Simulation summary

Task: estimate the r2SCAN+rVV10 result for Ti$_{2}$Ni$_{3}$As$_{4}$ (Pm, monoclinic).
Answer: E$_{form}$ -0.64 eV/atom

Task: estimate the r²SCAN result for TbVO4 (I41/a) (no spin).
Answer: E$_{form}$ -3.29 eV/atom

Task: estimate the r²SCAN result for Mo$_{2}$P (dimolybdenum phosphide) (Fm$\bar{3}$m, cubic).
Answer: E$_{form}$ 0.06 eV/atom

Task: estimate the r²SCAN result for Cr$_{3}$B$_{2}$ (P4/mbm, tetragonal).
Answer: E$_{form}$ -0.31 eV/atom